GaHf2Ni4Zn in P-3m1, trigonal, -0.8% uniaxial strain parallel to [1-100]; DFT (r2SCAN); lattice constant a: 4.016 Å; lattice constant c: 7.965 Å; density: 10.79 g/cm³; mean distance to the nearest neighbour: 2.476 Å; shortest distance from Ga to its first shell of neighbours: 2.417 Å; longest distance from Ga to its first shell of neighbours: 2.430 Å
ordered NbSe0.75S1.25 in Cm, monoclinic, Cm configuration, 58% heteroatomic pairs; r2SCAN+D3(BJ); lattice constant a: 11.81 Å; lattice constant b: 6.824 Å; lattice constant c: 6.064 Å; density: 5.222 g/cm³; mean distance to the nearest neighbour: 2.502 Å; β of the conventional cell: 90.71 °
1T-S2Ta in P-3m1, trigonal, +2% uniaxial strain parallel to [11-20]; r2SCAN+D3(BJ); lattice constant a: 3.369 Å; lattice constant c: 5.895 Å; density: 6.939 g/cm³; mean distance to the nearest neighbour: 2.463 Å; shortest distance from Ta to its first shell of neighbours: 2.463 Å; longest distance from Ta to its first shell of neighbours: 2.473 Å; vs experimental value: unstrained S2Ta (1T, P-3m1): a = 3.365 Å; unstrained S2Ta (1s, P-3m1): density 7.1 g/cm³ (pycnometry)
Cd3Mg2S6Zn in P2/m, monoclinic, -3% uniaxial strain parallel to [001]; DFT (r2SCAN); lattice constant a: 6.565 Å; lattice constant b: 3.803 Å; lattice constant c: 9.017 Å; density: 4.747 g/cm³; mean transverse strain: 0.305 %